Computed values

- IrMo3Nb4 (No. 47): r2SCAN meta-GGA mean density of states in a window of roughly ±0.4 eV centred on EF 0.572 states/eV per atom
- Pd6WZn (No. 123), neutral tungsten monovacancy, supercell of 32 atoms: r2SCAN meta-GGA mean density of states in a window of roughly ±0.4 eV centred on EF 0.663 states/eV per atom
- S2Se4TiZr2 (No. 156): rVV10 (remark: doubtful: the average over energy may be far from the value at the Fermi level itself, and can even change the other way) mean density of states in a window of roughly ±0.4 eV centred on EF 0.275 states/eV per atom
- CoIr2Zr (No. 12): DFT (PBEsol) mean density of states in a window of roughly ±0.4 eV centred on EF 0.983 states/eV per atom, G_Hill 139.9 GPa, VRH Young's modulus 357.3 GPa, Poisson's ratio (Hill) 0.277, longitudinal wave velocity of the polycrystalline aggregate 5.416 km s⁻¹, transverse acoustic velocity vT in polycrystalline form 3.009 km s⁻¹
- Sn2Te3 (No. 166), neutral boron interstitial defect, supercell of 35 atoms: r²SCAN+rVV10 mean density of states in a window of roughly ±0.4 eV centred on EF 0.442 states/eV per atom
- PtPdSi (Pnma), neutral Si vacancy, 24-atom cell: HSE12 mean density of states in a window of roughly ±0.4 eV centred on EF 0.224 states/eV per atom
- Co2CrW (No. 123), tantalum incorporated on the tungsten sublattice, 1 out of 8: r²SCAN-L mean density of states in a window of roughly ±0.4 eV centred on EF 0.924 states/eV per atom
- HfTiN2Se (C2/m): rVV10 mean density of states in a window of roughly ±0.4 eV centred on EF 0.109 states/eV per atom